Task: estimate the HSE06 result for potassium lithium protactinium sulfide (K2Li2PaS4) [C2/m, monoclinic].
Answer: calculated minimum vertical gap between the valence and conduction bands 2.21 eV

Q: What does HSE06 give for Li4NH (lithium nitride hydride) [I41/a, tetragonal]?
A: The calculated minimum vertical gap between the valence and conduction bands is 3.41 eV and the calculated band-gap energy (incl. SOC) is 3.01 eV.

Task: estimate the HSE06 result for Cs3AmSb2O6 [P-3m1].
Answer: calculated minimum vertical gap between the valence and conduction bands 3.08 eV

Task: estimate the HSE06 result for barium lanthanum nickel oxide (BaLa3Ni2O8) [Amm2, orthorhombic].
Answer: calculated minimum vertical gap between the valence and conduction bands 1.46 eV

Task: estimate the HSE06 result for calcium bismuth phosphide (Ca6Bi3P) [C2/m, monoclinic].
Answer: calculated minimum vertical gap between the valence and conduction bands 1.23 eV, calculated band-gap energy (incl. SOC) 0.82 eV and calculated minimum direct band gap with spin-orbit coupling 0.82 eV

Q: What does HSE06 give for rubidium lithium magnesium chloride (RbLiMg2Cl6) [C2/c, monoclinic]?
A: The calculated minimum vertical gap between the valence and conduction bands is 6.35 eV and the calculated band-gap energy (incl. SOC) is 6.29 eV.

Q: What does HSE06 give for rubidium scandium sulfide (RbSc5S8) [C2/m, monoclinic]?
A: The calculated minimum vertical gap between the valence and conduction bands is 2.70 eV and the calculated band-gap energy (incl. SOC) is 2.51 eV.

Q: What does GW (G₀W₀@r2SCAN) give for Mg5Si2O8F2 [P21/c]?
A: The calculated minimum vertical gap between the valence and conduction bands is 8.91 eV, the quasiparticle weight at the valence band maximum is 0.82 and the renormalisation factor Z at the conduction-band minimum is 0.87.

Q: What does HSE06 give for Ac2SnBr8 [C2/m]?
A: The calculated minimum vertical gap between the valence and conduction bands is 3.62 eV, the calculated band-gap energy (incl. SOC) is 3.30 eV and the calculated minimum direct band gap with spin-orbit coupling is 3.53 eV.

Q: What does GW (G₀W₀@r2SCAN) give for BaSr(O2)2 [C2/m, monoclinic]?
A: The calculated minimum vertical gap between the valence and conduction bands is 5.78 eV, the quasiparticle weight at the valence band maximum is 0.77, the renormalisation factor Z at the conduction-band minimum is 0.85, the calculated band-gap energy (incl. SOC) is 5.78 eV and the calculated minimum direct band gap with spin-orbit coupling is 5.78 eV.

Q: What does HSE06 give for barium calcium copper fluoride (BaCa2CuF8) [P-1, triclinic]?
A: The calculated minimum vertical gap between the valence and conduction bands is 5.54 eV.

Q: What does GW (G₀W₀@r2SCAN) give for Sr6Y2Al4O15 [C2]?
A: The calculated minimum vertical gap between the valence and conduction bands is 6.79 eV, the quasiparticle weight at the valence band maximum is 0.78, the renormalisation factor Z at the conduction-band minimum is 0.85, the calculated band-gap energy (incl. SOC) is 6.64 eV and the calculated minimum direct band gap with spin-orbit coupling is 6.79 eV.

Task: estimate the r2SCAN+rVV10 result for riotintoite (Al(SO4)(OH)·3H2O).
Answer: calculated minimum vertical gap between the valence and conduction bands 6.33 eV

Q: What does HSE06 give for Li3Y2USe6 [C2/m]?
A: The calculated minimum vertical gap between the valence and conduction bands is 1.05 eV.

Task: estimate the HSE06 result for Cd2Cl3F [C2/m, monoclinic].
Answer: calculated minimum vertical gap between the valence and conduction bands 4.90 eV and calculated band-gap energy (incl. SOC) 4.90 eV

Q: What does HSE06 give for UHSeBr [R3m, rhombohedral]?
A: The calculated minimum vertical gap between the valence and conduction bands is 2.38 eV.

Task: estimate the HSE06 result for CsLu(BH4)4 [I41/a, tetragonal].
Answer: calculated minimum vertical gap between the valence and conduction bands 7.67 eV and calculated band-gap energy (incl. SOC) 7.57 eV

Task: estimate the HSE06 result for Na4Au2AsP [Amm2, orthorhombic].
Answer: calculated minimum vertical gap between the valence and conduction bands 0.81 eV, calculated band-gap energy (incl. SOC) 0.68 eV and calculated minimum direct band gap with spin-orbit coupling 0.72 eV

Q: What does HSE06 give for CeCm2O6 [P-3m1, trigonal]?
A: The calculated minimum vertical gap between the valence and conduction bands is 0.20 eV.

Q: What does HSE06 give for KAlH4 [Pnma]?
A: The calculated minimum vertical gap between the valence and conduction bands is 6.22 eV and the calculated band-gap energy (incl. SOC) is 6.22 eV.

Q: What does r2SCAN give for rubidium magnesium aluminum fluoride (RbMgAlF6) [Imma, orthorhombic]?
A: The calculated minimum vertical gap between the valence and conduction bands is 7.77 eV.

Task: estimate the HSE06 result for C2H6N2O [P212121, orthorhombic].
Answer: calculated minimum vertical gap between the valence and conduction bands 6.63 eV and calculated band-gap energy (incl. SOC) 6.63 eV

Task: estimate the HSE06 result for C12H36AgBiI12N4 [P-1].
Answer: calculated minimum vertical gap between the valence and conduction bands 2.92 eV, calculated band-gap energy (incl. SOC) 2.00 eV and calculated minimum direct band gap with spin-orbit coupling 2.02 eV

Q: What does HSE06 give for Cs2SO4 (cesium sulfate) [Pnma, orthorhombic]?
A: The calculated minimum vertical gap between the valence and conduction bands is 7.04 eV and the calculated band-gap energy (incl. SOC) is 7.02 eV.

Q: What does HSE06 give for sidorenkite (sodium manganese carbonophosphate)?
A: The calculated minimum vertical gap between the valence and conduction bands is 4.92 eV.

Q: What does HSE06 give for silver phosphide (AgP10) [P-1, triclinic]?
A: The calculated minimum vertical gap between the valence and conduction bands is 1.72 eV and the calculated band-gap energy (incl. SOC) is 1.65 eV.

Task: estimate the HSE06 result for lithium uranium ruthenium oxide (LiURuO6) [P-31c, trigonal].
Answer: calculated minimum vertical gap between the valence and conduction bands 2.44 eV

Q: What does HSE06 give for Rb2HfSe3 [Cmcm]?
A: The calculated minimum vertical gap between the valence and conduction bands is 2.29 eV, the calculated band-gap energy (incl. SOC) is 2.26 eV and the calculated minimum direct band gap with spin-orbit coupling is 2.26 eV.

Task: estimate the HSE06 result for Na4GeSe4·14H2O [C2, monoclinic].
Answer: calculated minimum vertical gap between the valence and conduction bands 3.46 eV and calculated band-gap energy (incl. SOC) 3.37 eV

Task: estimate the r2SCAN+rVV10 result for potassium mercury zinc bromide (K2HgZn2Br6) [P-1, triclinic].
Answer: calculated minimum vertical gap between the valence and conduction bands 3.85 eV and calculated band-gap energy (incl. SOC) 3.65 eV

Task: estimate the r2SCAN result for cesium promethium vanadium oxide (Cs3PmV2O8) [P-3m1, trigonal] (remark: 4f levels left out).
Answer: calculated minimum vertical gap between the valence and conduction bands 3.89 eV

Q: What does HSE06 give for KVO2Cl [P21/m, monoclinic]?
A: The calculated minimum vertical gap between the valence and conduction bands is 3.65 eV.